DFT results

At the LAK on r2SCAN geometries level, an O atom (bonded to 4 Zn; 3.78 Å from the defect) at an O vacancy holding one H (charge -1; as H on metal; the missing O was bonded to 1 In and 3 Zn; nearest metals In at 1.4 Å, Zn at 1.8 Å, Zn at 2.1 Å, Zn at 2.7 Å and Zn at 3.3 Å) in amorphous In-Zn oxide (In:Zn = 1:3) (remark: such values missed their lab check; a learned potential made the glass; it may ionize in a larger cell; metals trap two of the electrons, and in HSE06 such forms are almost never as stable as charge +1) shows a nuclear quadrupole coupling constant C_Q of ¹⁷O of 3.16 MHz. At the DD-r2SCAN level, a H interstitial defect (Hᵢ) in θ-Al₂O₃ (#12) (ground-state configuration in each charge state) (remark: not checked against measurements) shows a (1+/1-) transition level above the valence band of 5.55 eV, a pressure dependence of the (+1/-1) level above EV, d(ET − EV)/dP of 9 meV/GPa and a pressure coefficient of EC − ε(+1/-1) of 36 meV/GPa. At the r2SCAN+rVV10 level, a C atom (in C6H8Ru; bonded to H, 2 C and Ru; one of 4 alike) of reacted (benzene)(1,3-cyclohexadiene)ruthenium (split into C6H8Ru (on Mo and O) and C6H6 (with no bond to the surface)) on Mo(110) slab with a p(2×1) array of O adatoms in threefold-coordinated hollows (½ monolayer) (surface concentration Γ = 0.89 nm⁻²) (remark: other products may be lower) shows a d(C–H) of 1.08 angstrom, a r(C-C) of 1.42 angstrom, a d(C–Ru) of 2.17 angstrom and a height relative to the topmost heavy atom of the surface before adsorption of 2.3 angstrom. According to r2SCAN-D4//ωB97X-D3(BJ), the gas-phase ion-pair formation e⁻ + SiMe2Cl2 → SiMe2Cl⁺ + Cl⁻ + e⁻ (remark: not checked against measurements) has a minimum energy thermochemically required for the reaction at 0 K of 8.05 eV. At the DFT-HSE06 level, a B-for-Si substitution complexed with a missing N atom (BSi–VN) in β-Si₃N₄ (#176) (charge -1, spin 1/2, on the N site with 3 Si at a mean 1.73 Å, about Cs symmetry, nucleus: B with 3 N at 1.47 to 1.50 Å, part of the defect, 3.37 Å from the atom with the most spin) (remark: this charge is never the stable one; in a test radical the isotropic part was over 25% off the all-electron value) shows an isotropic hyperfine parameter a for ¹¹B of 0.16 MHz and a dipolar hyperfine coupling T of ¹¹B (A∥ = a_iso + 2T) of 0.77 MHz. According to PBEsol ΔSCF on r2SCAN+rVV10 geometries, an N atom (in C9H24HfN3; bonded to 2 C and Hf) of the adsorbed product of the step Hf(NEtMe)4 → Hf(NEtMe)3* + NEtMe* on bare monoclinic HfO2(-111) (coverage 0.76 per nm²) (remark: not checked against measurements; the product may have lower forms) has a nitrogen 1s core-level shift (CLS) from the N site with 2 C and one Hf as nearest neighbours in an isolated Hf(NEtMe)4 molecule of 0.15 eV. At the ωB97M-V/SMD//B3LYP-D4 level, the transition state in the aqueous cleavage of the Si-O bond of Si(CH3)3-OSiH3 (a cluster model of a low-k organosilicate) by water (3 further explicit waters, in pure water, direct path with no adduct; at this point: Si-O forms, Si-O breaks and 4 H transfers) shows a Wiberg index of the scissile Si–O bond to the leaving group of 0.06, an IAO charge on the central Si atom of 1.55 e, a leaving-oxygen IAO charge of -1.12 e and a WBI of the forming Si–O bond of 0.51. According to LAK + Landauer transport, the (413) twin boundary of C11b-structured WSi₂ (remark: the same calculation in r2SCAN missed its lab check on pure metals' clean boundaries; sensitive to the cell, as the crystal has few channels) has a Sharvin-corrected specific resistance of 30.4 fΩ m², an average reflection probability R of 80.6 % and a Landauer–Büttiker conductance per unit area of 0.02651 ×10¹⁵ S/m². At the r2SCAN+rVV10 level, a full inhibitor layer of butanethiol (bound by BuSH + NH2* → C4H9S* + NH3) on (2×1)-reconstructed Si(100) with each dimer capped by one NH₂ and one H (NH₂ groups all on the same side of the row) (1.18 nm² supercell, coverage of 3.4 molecules/nm²) (remark: this layer may not form) shows a mean d_S-Si at the adsorbate-surface interface of 2.14 angstrom, a mean Bader charge of the largest adsorbed fragment of a molecule of -0.67 e and a Δμ per cell vs. the uninhibited surface (positive for positive end outward) of -0.28 e Å. At the rev-vdW-DF2 level, atomic hydrogen adsorbed on ruthenium (0001) with nitrogen preadsorbed at 5.9 atoms/nm² (1.02 nm² surface supercell) shows a nearest-neighbour H_ads–Ru_surf distance of 1.88 angstrom. According to optB86b-vdW on r2SCAN geometries, dissolved Si in TiAl₃ (#139) (element-rich limits at μi = μi(pure element) or where a vacancy formation energy reaches zero, other compounds neglected) (remark: the same calculation in r2SCAN missed its lab check; this route is in doubt) has an activation energy for Al-vacancy-mediated diffusion at equilibrium under Ti-rich conditions, referenced to the most stable site of 2.67 eV and a Q (V_Al mechanism, equilibrium, Al-rich, from the most stable site) of 3.21 eV. At the PBE0-D3(BJ) level, gaseous [ZnMe(OtBu)]2 shows a permanent electric dipole moment of 0.00 D, a highest occupied molecular orbital eigenvalue, ε_HOMO of -7.01 eV, a theoretical ε_LUMO − ε_HOMO of 6.57 eV, a zero-point vibrational energy (ZPVE) of 847.8 kJ mol⁻¹, a S°(298 K) of 654 J/(mol K) and a harmonic wavenumber of the strongest infrared band of 980 cm⁻¹. At the rev-vdW-DF2 level, Si in place of one Ta atom 0.8 Å below the Si-terminated TaSi2(10-12) surface (Si relaxes off the site) shows a h_Si above the clean-surface top atomic plane of -0.36 angstrom, a Si offset from the lattice site of 1.11 angstrom, a distance d(Si–Si) to the nearest Si of 2.54 angstrom, a shortest Si–Ta distance of 2.63 angstrom, an AIM atomic charge q_Si of -0.04 e and a Δr_max (host atoms) of 1.13 angstrom. According to DFT-PBEsol, Ga-doped polar orthorhombic HfO₂ (Pca2₁) with Ga on 18.8% of cation sites and charge-compensating vacancies on 4.69% of O sites (unstressed, one Hf₂₆Ga₆O₆₁ special quasi-random structure, single-domain, long axis labelled 1, positive 3 along the polarization relative to the fluorite parent phase) (remark: not checked against measurements) has a second-order elastic constant C44 of 73 GPa, a second-order elastic constant C55 of 52 GPa and a second-order elastic constant C66 of 90 GPa. At the r2SCAN + a Boltzmann size-effect model level, L12 TiIr₃ ((110) single crystal, in-plane transport perpendicular to [001], fully diffuse surface scattering (p = 0)) (remark: not checked against measurements; its bulk resistivity comes from a calculation that missed its lab check) shows a thin-film resistivity at 295 K and 5 nm thickness of 18.6 μΩ-cm, a thin-film resistivity at 295 K and 10 nm thickness of 15.7 μΩ-cm and a thin-film resistivity at 295 K and 20 nm thickness of 14.2 μΩ-cm. According to ωB97M-V without VV10//ωB97X-D3(BJ), gaseous Ga(vinyl) (name: vinylgallium) has a permanent electric dipole moment of 0.47 D. At the DFT-r2SCAN level, Al on Si's site next to interstitial F in 4H-SiC (P63mc) (4H polytype, charge 0, Cs symmetry, local vibrational mode: the 3rd highest of 4, mostly of atoms other than the defect's F and Al, in a phonon gap) (remark: its lab check passed, but had no case like this) shows a ¹²C→¹³C isotope shift of the harmonic frequency for one C atom 2.36 Å from the defect's Al of -18.7 cm⁻¹. According to B2GP-PLYP-D3(BJ)//ωB97X-D3(BJ), the gas-phase electron-impact dissociative ionization e + AlCl(NH₃) → Al(NH₃)⁺ + Cl + 2e (remark: not checked against measurements) has a minimum energy thermochemically required for the reaction at 0 K of 9.98 eV. According to LAK on r2SCAN geometries, an O atom (neighbours Ga at 1.80 Å (which has 3 O), Zn at 1.98 Å (4 O), In at 2.20 Å (4 O); 2.89 Å from the defect) at an O vacancy holding one H (charge 0; as H on metal; the missing O was bonded to 1 In, 2 Ga and 1 Zn; nearest metals Ga at 1.8 Å, In at 2.5 Å, Ga at 2.6 Å, Zn at 2.6 Å and Zn at 3.3 Å) in low-density amorphous structure of InGaZnO₄ at 5.53 grams per cubic centimetre (remark: a learned potential made the glass; it may ionize in a larger cell; this form is never the stable one in HSE06) has a s-orbital spin population in the atom's PAW sphere of 0.005 electrons and an on-site p spin magnetisation within the PAW radius of 0.050 electrons. At the CCSD(T)//ωB97X-D3(BJ) level, the gas-phase dissociative ionization e⁻ + SiF(OMe) → Si(OMe)⁺ + F + 2 e⁻ (remark: not checked against measurements) shows a minimum energy thermochemically required for the reaction at 0 K of 12.73 eV. According to LAK + Landauer transport, the Σ15 (5-12)[11-2] symmetric tilt grain boundary in fcc Rh (remark: the same calculation in r2SCAN missed its lab check) has a Sharvin-corrected specific resistance of 0.325 fΩ m², an average reflection probability R of 43.6 % and a Landauer–Büttiker conductance per unit area of 1.343 ×10¹⁵ S/m². At the optB88-vdW//r2SCAN+rVV10 level, the reaction O-H* + Hf(NMe2)4 → O-Hf(NMe2)3* + HNMe2 (Hf(NMe2)4 = tetrakis(dimethylamido)hafnium) on hydroxylated monoclinic ZrO2(-111), with 4.5 bridging OH per nm² (1.33 nm² cell) (remark: not checked against measurements; the gaseous product is hardly bound there) shows an E(adsorbed products) − E(separated reactants) of -2.97 eV. According to LAK on r2SCAN geometries, an O atom (bonded to 1 In, 2 Ga and 1 Zn; 3.22 Å from the defect) at interstitial H (charge -1; as H on metal; nearest metals Zn at 1.9 Å, In at 1.9 Å, Ga at 2.6 Å, In at 2.8 Å and Zn at 2.8 Å) in amorphous indium gallium zinc oxide with an atomic ratio of In:Ga:Zn = 1:3:2 (remark: such values missed their lab check; a learned potential made the glass; usually not the lowest form at this charge; includes a lasting rearrangement of the glass) has a nuclear quadrupole coupling constant C_Q of ¹⁷O of -1.91 MHz. According to r2SCAN on HSE06 geometries, a missing O atom (VO) in A-type La₂O₃ (charge +1, spin 1/2, on the O site with 6 La at a mean 2.73 Å, about D3d symmetry, nucleus: La with 6 O at 2.30 to 2.72 Å, with the most spin, mean of 6 alike) (remark: the isotropic part lacks core polarization) has a ¹³⁹La Fermi contact hyperfine coupling of 141 MHz and an anisotropic HF constant b of ¹³⁹La (defined by A∥ = a + 2b) of 22.2 MHz. At the harmonic transition-state theory on RPBE//rev-vdW-DF2 level, CH₂OH* → CH₂* + OH* on Al/Co-terminated CoAl(110) shows a log10 k_fwd (s⁻¹) at 200 °C of 12.3, a log10 k_fwd (s⁻¹) at 300 °C of 12.4, a log10 k_fwd (s⁻¹) at 400 °C of 12.5 and a log10 of the reverse rate constant in s⁻¹ at 300 °C, per site at unit coverages of 4.7. According to PBE0-D3(BJ)//ωB97X-D3(BJ), dissociative electron attachment to gas-phase SnCl₃(NH₂) yielding SnCl₂(NH₂)⁻ + Cl (remark: not checked against measurements) has a minimum energy thermochemically required for the reaction at 0 K of 0.23 eV. According to scalar-relativistic LDA, a free pair of neutral lanthanum and platinum atoms (lowest-energy electronic solution found, classical scattering integral over the repulsive part of the pair potential, energy as ECM) (remark: not checked against measurements) has a diffusion cross section at 100 eV of 5.39 Å², a diffusion cross section at 300 eV of 3.73 Å², a diffusion cross section at 1000 eV of 2.25 Å² and a diffusion cross section at 3000 eV of 1.27 Å². At the DFT-r2SCAN level, a free-standing 1 nm diameter [001] nanowire of TiSi2 (Fddd) (with a the shortest axis and c the longest, 48 atoms per repeat, as Ti16Si32) (remark: not checked against measurements; partly reconstructed from the ideal cut; magnetic here, unlike the bulk, perhaps spuriously) shows a per-atom excess energy E_exc vs. bulk (0 K) of 0.665 eV per atom and a surface excess energy based on nominal area at 0 K of 1.91 J/m^2. At the DFT-r2SCAN level, an O vacancy near the interface of HfO2/SiO2 on Si(110) (4.8 Å into the amorphous HfO2 from interface 2, the first interface of SiO2 with HfO2, at a site bonded to 3 Hf, Fermi level at the VBM of Si, against O2 molecules) (remark: one site in one model; not checked against measurements) shows a defect formation energy in charge state +1 of 5.75 eV and a defect formation energy in charge state 0 of 6.81 eV. According to CCSD(T)//ωB97X-D3(BJ), the gas-phase conversion of RhCl(CO)₂ to Rh(SiH₃)(CO)₂ via silylation by Si₂H₆ with release of SiH₃Cl (remark: not checked against measurements; the saddle lies below the separated products; its basis overbinds saddles with such heavy atoms, so the barrier is probably too low) has an activation enthalpy at 298 K relative to the separated reactants on the singlet surface of -93.7 kJ mol⁻¹. According to r2SCAN+rVV10, substitutional titanium at the Hf site in the 180° polarization domain wall lying on (010) in Pca2_1 HfO₂ (wall without tetragonal-mode reversal or polar-layer shift, one q = 0 defect per 53 Å² of wall, located at (0, 0, 0) in the non-polar parent cell) has a shortest Ti bond length at the most stable site at the domain wall of 1.88 angstrom, an AIM charge of Ti (Bader partitioning) at its optimal site at the domain wall of 2.36 e, a distance from Ti to its nearest bonded neighbour in the preferred domain of 1.88 angstrom and a Bader partial charge of the titanium atom in its preferred domain of 2.36 e. According to DFT-r2SCAN, a free-standing 1.86 nm thick (100) film of NiAl (#221) (13 atomic planes, both outermost planes Al, [011] transport at 300 K) (remark: not checked against measurements) has a ballistic conductance divided by width (Gb/W) of 23.7 G₀/nm, a ballistic conductance normalised to cross-sectional area of 0.986 ×10¹⁵ S/m², a Sharvin conductance per unit area relative to the bulk value of 0.959 and a fraction of bulk conductivity at the same constant scattering time of 0.939.